| Formula | Space group | System | Theory | Remark | Result |
|---|---|---|---|---|---|
| La11Ni4In9 | Cmmm | r2SCAN structure, axes c < a < b | DFT (PBEsol) | - | resistivity–mean free path product for transport along a, constant-λ approximation 63.5 ×10⁻¹⁶ Ω m²; product of bulk resistivity and electron mean free path for current along b, with constant mean free path 45.5 ×10⁻¹⁶ Ω m²; ρ₀λ product along c (constant mean free path approximation) 16.8 ×10⁻¹⁶ Ω m²; resistivity scaling figure of merit ρλ (constant-λ approximation, from orientation-averaged σ) 30.8 ×10⁻¹⁶ Ω m² |
| a-SiO2 with a surface OH coverage of 4.1 per nm² | - | bis(ethylcyclopentadienyl)ruthenium adsorbed on a full inhibitor layer of methanesulfonic acid (bound by MeSO3H + OH* → CH3SO3* + H2O; 3.4 per nm²), 1.45 nm² supercell | transition-state theory on optB88-vdW//r2SCAN+rVV10 | not checked against measurements; one patch of a glass that a learned potential made; the slab has a lower form; with estimated vibrations | Ea(molecular desorption, 250 °C) in the Arrhenius rate law 0.88 eV; log10 of the molecular desorption rate constant in s⁻¹ at 150 °C 7.7; log10 of the molecular desorption rate constant in s⁻¹ at 250 °C 9.7; log10 of the molecular desorption rate constant in s⁻¹ at 350 °C 11.1 |
| gas-phase ion-pair dissociation e⁻ + RuOF4 → RuOF3⁺ + F⁻ + e⁻ | - | - | ωB97M-V//ωB97X-D3(BJ) | not checked against measurements | thermochemical onset at 0 K 10.58 eV |
| cyclo[C(C(C)(CH2))CHCHC(CH2)CHCH](ads) → cyclo[C(C(C)(CH))CHCHC(CH2)CHCH](ads) + H(ads) on Ru(0001) | - | - | harmonic transition-state theory on RPBE//rev-vdW-DF2 | - | lg(k_fwd/s⁻¹) at 200 °C 5.6; lg(k_fwd/s⁻¹) at 300 °C 7.0; lg(k_fwd/s⁻¹) at 400 °C 7.9; log10 of the reverse reaction rate per site in s⁻¹ at unit coverages and 300 °C 8.3 |
| GaN | - | substitutional titanium on the gallium site, charge 0, spin 1/2, about Cs symmetry, nucleus: Ga with 4 N at 1.94 to 1.95 Å, 3.2 Å from the atom with the most spin, mean of 2 alike | HSE06 hybrid DFT | - | Voronoi atomic spin population ρ 0.005 electrons; l = 0 projected spin population in the atom's PAW sphere 0.003 electrons; p-projected spin magnetization within the atom's PAW sphere 0.003 electrons |
| amorphous mixed oxide of indium, gallium and zinc in the atomic proportions 3:1:1 | - | O atom (bonded to 2 In and 1 Ga; 3.08 Å from the defect) at an O vacancy holding two H (charge +2; as one H on metal and a hydroxyl; the missing O was bonded to 2 In and 2 Zn; nearest metals In at 2.0 Å, Zn at 2.2 Å, In at 2.4 Å, Zn at 2.7 Å and Zn at 3.1 Å) | LAK on r2SCAN geometries | such values missed their lab check; a learned potential made the glass | ¹⁷O quadrupole coupling C_Q (eQV_zz/h) 4.07 MHz |
| gaseous TiCpH3 | - | name: (cyclopentadienyl)trihydridotitanium | binary-encounter-Bethe (BEB) theory on Hartree-Fock orbitals with an ωB97M-V threshold | not checked against measurements; Hartree-Fock's electronic state may differ from DFT's | total electron-impact ionization cross section at 10 eV 0.0718 Å²; total electron-impact ionization cross section at 12 eV 0.834 Å²; total electron-impact ionization cross section at 15 eV 2.57 Å²; total electron-impact ionization cross section at 20 eV 5.81 Å²; total electron-impact ionization cross section at 30 eV 10.5 Å²; total electron-impact ionization cross section at 50 eV 14.3 Å² |
| β-Ga2O3 | C2/m | Ni on Ga's site, charge 0, spin 1/2, on the Ga site with 6 O at a mean 2.00 Å, about C1 symmetry, nucleus: O with 2 Ga at 1.85 to 1.96 Å and 1 Ni at 1.91 Å, 1.91 Å from the atom with the most spin | r2SCAN on HSE06 geometries | in a test radical the isotropic part was over 25% off the all-electron value | isotropic hyperfine interaction with the oxygen-17 nucleus -17.4 MHz; anisotropic ¹⁷O hyperfine coupling constant b (A∥ = a + 2b) 1.39 MHz |
| half-Heusler InLiSn | - | cell and coordinates from the r²SCAN meta-GGA | r2SCAN+SOC + Boltzmann transport with a constant mean free path | the same calculation in r2SCAN missed its lab check; its Fermi surface is small, so slight doping could change this greatly | effective carrier density derived from the magnitude of the averaged Hall coefficient at 295 K 0.0393 ×10²² cm⁻³; μH(295 K) per nm of mean free path 8.19 cm²/Vs |
| the aqueous equilibrium [Fe(C3H4N2)(H2O)5]³⁺ + C3H4N2 ⇌ [Fe(C3H4N2)2(H2O)4]³⁺ + H2O | - | ligand, in any protonation state: pyrazole | ωB97M-V/SMD//B3LYP-D4 with 12 explicit outer waters | this method missed its lab check; the method's mean absolute error on like measurements is 1.8 log units | log10 of the association constant at 25 °C 3.3; standard molar Gibbs energy of reaction at 25 °C -18.7 kJ mol⁻¹ |
| Ta | Im-3m | in compression along [100], other stresses relaxed | RPBE | - | compressive Cauchy stress at a compressive strain of 7% 6.59 GPa; compressive Cauchy stress at a compressive strain of 8% 7.39 GPa; compressive Cauchy stress at a compressive strain of 10% 10.4 GPa |
| gas-phase dissociative ionization e⁻ + Ta(vinyl)F4 → TaF4 + C2H3⁺ + 2 e⁻ | - | - | ωB97M-V//ωB97X-D3(BJ) | not checked against measurements | thermochemical onset at 0 K 11.83 eV |
| B2 NiAl | Pm-3m | - | RPBE | - | change in equilibrium volume relative to rev-vdW-DF2 3.8 % |
| interfacial Al in the Mo(110)/N-TiN(111) coincidence interface (N-terminated TiN) | - | one solute per 0.98 nm² of interface, lattice-matched at 14:13 surface cells with a 0.8° twist, mismatch strain of 0.2% and -2.7% taken up by TiN | DFT (PBEsol) | the same calculation in r2SCAN missed its lab check; an idealized interface, with no sites tried inside the TiN; the fracture surfaces are metastable | Rice-Wang change in work of separation per solute atom, solute on the Mo fracture surface (negative if embrittling) -0.97 eV |
| AlN (wurtzite), La content 16.7% of cation sites | - | (0001) layer, +3% biaxial strain, one quasi-random Al40La8N48 structure, lowest polarization-inversion path found with no constraint on the path, 48 formula units | DFT (PBEsol) | not checked against measurements | polarisation switching barrier 37.5 meV per formula unit |
| the reactant complex of the gas-phase reaction Si(CH3)2(N(CH3)2)2 + HOSiH2OSiH2OH → Si(CH3)2(N(CH3)2)(OSiH2OSiH2OH) + HN(CH3)2 | - | singlet; second reactant: a molecular model of a pair of neighbouring silanols; surface modeled: silica | ωB97X-D3(BJ) | - | H–N distance (bond formed in the reaction) 1.79 Å; H–N Mayer BO (bond made in the reaction) 0.09 |